DFT results

* Ir2Fe (space group #63): DFT (r2SCAN) elastic stiffness constant C44 78.3 GPa, elastic stiffness constant C55 127 GPa, elastic stiffness constant C66 141 GPa
* PtC10N2H8Cl4 (space group #2): r²SCAN+rVV10 elastic stiffness constant C44 10.6 GPa, elastic stiffness constant C55 9.9 GPa, elastic stiffness constant C66 8.8 GPa, elastic stiffness constant C14 1.8 GPa, elastic stiffness constant C15 3.1 GPa, elastic stiffness constant C16 -4.2 GPa